1. amorphous indium gallium zinc oxide with an atomic ratio of In:Ga:Zn = 3:2:1, In atom (bonded to 6 O; 3.31 Å from the defect) at an O vacancy (charge 0; the missing O was bonded to 1 In, 1 Ga and 1 Zn; nearest metals In at 1.8 Å, Ga at 2.5 Å, Zn at 2.6 Å, Zn at 2.7 Å and In at 3.3 Å): r2SCAN meta-GGA (remark: not checked against measurements; a learned potential made the glass; it may ionize in a larger cell; with the core hole its sign may differ) initial-state In 1s binding-energy shift (relative to its element's mean in the defect-free film) 0.26 eV, initial-state In 1s binding-energy shift (relative to the same atom without the defect) -0.12 eV
2. amorphous In-Ga oxide (In:Ga = 3:1), In atom (bonded to 5 O; to 6 O without the defect; 3.85 Å from the defect) at an O vacancy (charge +2; the missing O was bonded to 3 In; nearest metals In at 2.2 Å, In at 2.3 Å, In at 2.4 Å, Ga at 3.6 Å and Ga at 3.8 Å): HSE06 on r2SCAN geometries (remark: such values missed their lab check, which had only other elements; a learned potential made the glass; includes a lasting rearrangement of the glass) quadrupole coupling C_Q of ¹¹⁵In -394 MHz
3. gas-phase exchange SiH(N(CH3)2)3 + GeH4 = SiH2(N(CH3)2)2 + GeH3N(CH3)2: PW6B95-D3(BJ)//ωB97X-D3(BJ) (remark: not checked against measurements) reaction enthalpy at 298 K 72.3 kJ/mol
4. HF2⁻-induced splitting of Sn(OH)F2-OSn(OH)3 (SnO2 model cluster) at its Sn–O bond under aqueous conditions, 3 additional explicit H₂O, etchant at 1 mol L⁻¹, path starting with binding of the new group at the metal center: ωB97M-V/SMD//B3LYP-D4 (remark: this method missed its lab check; the metal has fewer neighbors than in many solids, so may react far more easily than its film; the metal may hold too few waters; ωB97M-V's barriers on metals are below measured ones; forms with a further bridge, which can be much lower, were left out) Gibbs energy barrier at 25 °C (largest rise from the reactants or any minimum reached first) 78.2 kJ/mol, log10 of the Eyring rate per bond in s⁻¹ (25 °C, 1 mol/L of etchant) -0.9
5. Mo(NH2)(HI)I2* dissociation to Mo(NH2)I2* + HI* on β-Mo2N(001) (Mo/N termination): optB88-vdW//rev-vdW-DF2 (remark: this method puts whole depositions too far uphill; close to its periodic image, so may depend on the cell's size; the program warned about an electronic state) reaction energy (each species adsorbed separately) -0.30 eV
6. near-interface Si dangling bond (back bonds: 2 Si, 1 O) in HfSiO4 on Si(001), 0.6 Å into the Si from interface 2, the lower (001) face of Si against HfSiO4, total charge 0, reaction: Si-H + H2O → Si-OH + H2: HSE06 hybrid DFT (remark: one path at one site in one model; not checked against measurements) energy of the initial state relative to the neutral passivated site alone and H2O in the gas -0.53 eV, energy of the transition state relative to the neutral passivated site alone and H2O in the gas 1.13 eV, energy of the final state relative to the neutral passivated site alone and H2O in the gas -0.32 eV
7. single C atom inserted into amorphous TaC, one supercell, lowest-energy site, Ta at 2.13, 2.15, 2.19, 2.20 and 2.36 Å: r2SCAN meta-GGA (remark: a most stable site has a host atom moved to another place, and a lower one may have been missed; a learned potential made the glass) Bader charge of C -1.66 e, rough partial volume of C 3.5 Å³, largest displacement of a host atom (one of C) 2.07 Å
8. gaseous Sc(OEt)3, name: triethoxoscandium: B2GP-PLYP-D3(BJ)//ωB97X-D3(BJ) (remark: not checked against measurements) vertical ionization energy 9.45 eV, adiabatic ionization energy 8.81 eV, vertical electron affinity 0.08 eV, adiabatic electron affinity 0.20 eV, anion vertical detachment energy 0.62 eV
9. the aqueous cleavage of the Ge-O bond of Ge(OH)3-OGe(OH)3 (a cluster model of GeO2) by water, 1 further explicit water, in pure water, associative path: PBE0-D3(BJ)/SMD//B3LYP-D4 (remark: this method missed its lab check; the change with temperature is unreliable) log10 of the Eyring rate per bond in s⁻¹ (80 °C, in pure water) 1.4, log10 of the Eyring rate per bond in s⁻¹ (160 °C, in pure water) 1.9
10. MgO, Sc-H pair (Sc_Mg–H_i), charge +1, spin 1/2, about C3v symmetry, nucleus: H with 4 O at 1.74 to 1.98 Å, 3 Mg at 1.88 Å and 1 Sc at 1.93 Å, part of the defect and with the most spin: DD-PBE0 on HSE06 geometries (remark: this charge is never the stable one) isotropic ¹H hyperfine coupling a 1111 MHz, axial ¹H hyperfine coupling b (A∥ = a + 2b) 2.04 MHz, net spin on the atom (in its Voronoi cell) 0.474 electrons
11. reaction HfCp(NH)Cl3* → HfCp(NH)Cl2* + Cl* on Hf/N-terminated HfN(100): harmonic transition-state theory on optB88-vdW//rev-vdW-DF2 (remark: the same calculation in rev-vdW-DF2 missed its lab check on barriers; the saddle has no imaginary mode on a rigid slab) log10 of the forward rate constant in s⁻¹ (200 °C) 6.5, log10 of the forward rate constant in s⁻¹ (300 °C) 7.6, log10 of the forward rate constant in s⁻¹ (400 °C) 8.3, log10 of the backward rate constant in s⁻¹ (300 °C, per site at unit coverages) 7.3
12. reaction Rh(CH2CHCHCH2)(Cp)* → Rh(CH2CHCHCH2)* + (Cp)* on Rh(111) precovered with 1.9 (Cp) per nm², slab cell with a surface area of 1.57 nm²: r2SCAN+rVV10//rev-vdW-DF2 (remark: the same calculation in rev-vdW-DF2 missed its lab check on clean surfaces' barriers; no saddle, as the path falls straight to the products; the slab's lower magnetic state isn't used; the top lies below the separated reactants or products) energy of the proposed path's top relative to the gas-phase reactant -2.15 eV
13. 4H-SiC, As-Mg pair (As_Si–Mg_Si), 4H polytype, charge -1, C1 symmetry, local vibrational mode: the 5th highest of 5, mostly of atoms other than the defect's Mg, in a phonon gap: r2SCAN meta-GGA (remark: its lab check passed, but had no case like this; the structure may be metastable in r2SCAN) isotope shift of the harmonic wavenumber (²⁶Mg in place of ²⁴Mg at the defect's Mg) -2.2 cm-1, isotope shift of the harmonic wavenumber (¹³C in place of ¹²C at a C 2.09 Å from the defect's Mg) -18.4 cm-1
14. TiN(111), with a full layer of NH in the places of the next N, C atom (in C8H24N4Ta; bonded to 3 H and N; one of 8 alike) of the adsorbed product of the step N-H* + Ta(NMe2)5 → N-Ta(NMe2)4* + HNMe2, coverage 1.08 per nm²: r2SCAN on r2SCAN+rVV10 geometries (remark: an idealized termination; the product may have lower forms) Bader charge of C (ground state) 0.34 e, range of the initial-state C 1s shifts over the like atoms (highest less lowest) 0.36 eV
15. amorphous indium gallium zinc oxide with an atomic ratio of In:Ga:Zn = 1:3:6, O atom (bonded to 1 Ga and 2 Zn at 1.85 to 1.97 Å) (the lower in coupling of 2 such), undefected host, quenched structure no. 6: r2SCAN with semicore states (remark: such values missed their lab check; a learned potential made the glass) quadrupole coupling C_Q of ¹⁷O 3.56 MHz
16. SiH2I2(ads) → SiH2I(ads) + I(ads) on MoSi2(112) (tetragonal, Si termination, Cl precoverage 8.1 nm⁻²), slab cell with a surface area of 1.24 nm²: harmonic transition-state theory on rev-vdW-DF2 (remark: this method missed its lab check on clean surfaces' barriers; the layer has a lower arrangement that the search missed; the surface itself rearranges; the layer rearranges into a higher form than its reference, and a lower one may exist; may include a further rebuilding of the surface; the barrier may be too low, as DFT didn't follow the whole path) log10 of the reaction probability per collision from the gas (300 °C, if the layer doesn't block it) -19.9
17. gaseous Rh(NH2), name: amidorhodium: binary-encounter-Bethe (BEB) theory on G0W0 levels//ωB97X-D3(BJ) (remark: not checked against measurements) total electron-impact ionization cross section at 8 eV 0.111 Å², total electron-impact ionization cross section at 10 eV 1.13 Å², total electron-impact ionization cross section at 12 eV 2.34 Å², total electron-impact ionization cross section at 15 eV 4.03 Å², total electron-impact ionization cross section at 20 eV 6.36 Å², total electron-impact ionization cross section at 30 eV 9.14 Å²
18. AlN, Hf-Hf pair (Hf_Al–Hf_Al), ground-state configuration in each charge state: HSE06 hybrid DFT (remark: not checked against measurements) relaxation volume (charge +1, Fermi level at the valence band top) 17.3 Å³, relaxation volume (charge +1, Fermi level at the conduction band bottom) 24.3 Å³, slope of the formation energy with tensile biaxial strain in the (001) plane (charge +1, Fermi level at the valence band top) -293 meV/%, slope of the formation energy with tensile strain under uniaxial stress along [100] (charge +1, Fermi level at the valence band top, minimum over orientations) -113 meV/%, slope of the formation energy with tensile strain under uniaxial stress along [100] (charge +1, Fermi level at the valence band top, maximum over orientations) -86 meV/%
19. amorphous TiSi2O6, one NH3 molecule: transition-state theory on r2SCAN on r2SCAN+rVV10 geometries (remark: not checked against measurements; a learned potential made the glass; may hold only below about 10^-7 Pa; uncertain by an order of magnitude or more; a real film may be far more permeable; in some cells one of the path's saddles is unconfirmed, so the barrier may be too low, or a lower path may be missing, or counted from a lower form of the glass) log10 of the permeability in mol/(m s Pa) (dilute gas, 25 °C, median over 5 cells) -27.3
20. NbB2 (P6/mmm), Al on Nb's site: RPBE on r2SCAN geometries (remark: not checked against measurements) solution energy (against bulk Al and bulk Nb) 2.26 eV
21. atomic I adsorbed on Co/Si-terminated CoSi(100) precovered with 0.6 iPr-dad per nm², 1.56 nm² cell, iPr-dad: 1,4-diisopropyl-1,4-diazabutadiene: RPBE//rev-vdW-DF2 (remark: the same calculation in rev-vdW-DF2 missed its lab check on clean surfaces) adsorption energy (negative if bound) -2.22 eV
22. HF-assisted aqueous peroxyacetic acid oxidation of Si-H in the SiH2(SiH3)-H model cluster of silicon, 3 additional explicit water molecules, 1 M preassociated etchant, single-step oxidation: ωB97M-V/SMD//B3LYP-D4 (remark: this method missed its lab check) gas-phase electronic part of the Gibbs energy barrier at 25 °C 121.5 kJ/mol, continuum solvation part of the Gibbs energy barrier at 25 °C -28.7 kJ/mol, zero-point part of the Gibbs energy barrier at 25 °C -0.2 kJ/mol, thermal enthalpy part of the Gibbs energy barrier at 25 °C 0.8 kJ/mol, entropic (-TΔS) part of the Gibbs energy barrier at 25 °C 46.0 kJ/mol
23. TiSi2 (Cmcm), La at the Ti position, Δμi ≤ 0 and vacancy E_f ≥ 0 as the only bounds on the rich limits, no limits from other compounds: r2SCAN meta-GGA (remark: not checked against measurements) solution energy (Ti-rich, La from bulk La) 3.25 eV, solution energy (Si-rich, La from bulk La) 1.84 eV
24. γ-InSe (R3m) doped with Zn on 3.12% of the In sites (5.3×10²⁰ cm⁻³), bulk layered, fixed cell of the undoped crystal (r2SCAN+rVV10), periodic neutral dopants, lower-half site (along z) with 3 Se and 1 In nearest neighbors, 3m site, SOC excluded: LAK on r2SCAN+rVV10 geometries (remark: the same calculation in HSE06 missed its lab check; another form is close in energy, and other methods may prefer it) calculated change in the band gap (undoped host with as many holes in jellium) 0.011 eV, rise of the absorption edge (undoped host with as many holes in jellium) 0.609 eV, optical effective mass (undoped host with as many holes in jellium) 0.562 m_e, unscreened plasma energy (undoped host with as many holes in jellium) 1.14 eV
25. bixbyite In2O3 (Ia-3), Mo-F pair (Mo_In–F_i), charge 0, spin 1, on the In site with 6 O at a mean 2.19 Å, about C1 symmetry, nucleus: F with 1 Mo at 2.07 Å, 2 In at 2.23 to 2.31 Å and 2 O at 2.33 to 2.37 Å, part of the defect, 2.07 Å from the atom with the most spin: r2SCAN on HSE06 geometries (remark: in a test radical the isotropic part was over 25% off the all-electron value) isotropic ¹⁹F hyperfine coupling a 14.5 MHz, axial ¹⁹F hyperfine coupling b (A∥ = a + 2b) 12.1 MHz
26. amorphous Ga-Zn oxide (Ga:Zn = 1:2), Zn atom (bonded to 4 O; 3.74 Å from the defect) at an O vacancy with one H 2.4 Å away (charge -1; as H on metal; the missing O was bonded to 1 Ga and 3 Zn; the metals nearest to the vacant site are Zn at 1.6 Å, Ga at 1.8 Å, Zn at 2.0 Å, Zn at 2.5 Å and Zn at 3.5 Å): r2SCAN meta-GGA (remark: such values missed their lab check; a learned potential made the glass; metals trap two of the electrons, and in HSE06 such forms are almost never as stable as charge +1) quadrupole coupling C_Q of ⁶⁷Zn 24.4 MHz, field-gradient asymmetry η 0.57
27. beta-Ga2O3 (C2/m), Cd at the Ga position, charge +1, spin 1, on the Ga site with 6 O at a mean 2.00 Å, about Cs symmetry, nucleus: Ga with 4 O at 1.82 to 1.88 Å, 1.88 Å from the atom with the most spin, mean of 2 alike: PBEsol on HSE06 geometries quadrupole coupling eQVzz/h of ⁶⁹Ga 14.6 MHz, net spin on the atom (in its Voronoi cell) -0.001 electrons
28. bare anatase TiO2(101), ordered monolayer of the carboxylic acid C8H8O2 (R-COOH → RCOO* + H*, R = benzyl, H* on a surface anion), 5.17 molecules per nm², 2 per cell: rev-vdW-DF2 (remark: this kind of calculation missed its lab check) monolayer thickness (from the uncoated surface's top atom to the molecules', not counting H) 7.4 Å
29. Ga–As bond oxidation in Ga(OH)2(H2O)-AsH2 (GaAs cluster model) by aqueous H2O2, 1 further explicit water, etchant at 1 mol/L, a second alternative to the lowest path found, multistep oxidation: r2SCAN-D4/SMD//B3LYP-D4 (remark: this method missed its lab check; the metal has fewer neighbors than in many solids, so may react far more easily than its film; the metal may hold too few waters; ωB97M-V's barriers on metals are below measured ones) Gibbs energy barrier at 25 °C (largest rise from the reactants or any minimum reached first) 59.8 kJ/mol
30. alpha-Al2O3, La-Cu pair (La_Al–Cu_i), charge +3, spin 1, about C1 symmetry, nucleus: Al with 6 O at 1.80 to 1.98 Å and 1 Cu at 2.27 Å, 2.27 Å from the atom with the most spin: HSE06 hybrid DFT (remark: the isotropic part lacks core polarization) principal ²⁷Al hyperfine value (smallest in size) -4.80 MHz, principal ²⁷Al hyperfine value (middle in size) -6.64 MHz, principal ²⁷Al hyperfine value (largest in size) -6.72 MHz
31. free-standing (001) slab of tetragonal (P42/nmc) Hf0.5Zr0.5O2 with 6 cation layers, 1 HF adsorbed on each side of the slab per 26 Å² cell, Hf and Zr on alternating planes, indexed to a 3.6 × 3.6 × 5.2 Å bulk cell: r2SCAN+rVV10 (remark: not checked against measurements; the film left that phase as it relaxed, and what it became depends on the search; sensitive to the arrangement of H) mean bond length of F bound to 2 cations (at the face with the lower vacuum level) 2.13 Å, mean Bader charge of F bound to 2 cations (at the face with the lower vacuum level) -0.76 e, mean bond length of O bound to 2 cations (at the face with the lower vacuum level) 1.99 Å, mean Bader charge of O bound to 2 cations (at the face with the lower vacuum level) -1.26 e, mean bond length of O bound to 3 cations (at the face with the lower vacuum level) 2.09 Å, mean Bader charge of O bound to 3 cations (at the face with the lower vacuum level) -1.31 e
32. first intermediate in the aqueous cleavage of the Si-O bond of Si(OH)2-O in the ring Si(OH)2O(SiH2O)4 (a cluster model of SiO2) by two HF, 3 further explicit waters, etchant at 1 mol/L, its parts already together, associative path; at this point: adduct: B3LYP-D4/C-PCM Si-O distance (bond to the leaving group) 1.773 Å, Si-F distance (new bond) 1.735 Å, angle between the new bond and the bond to the leaving group 178 degrees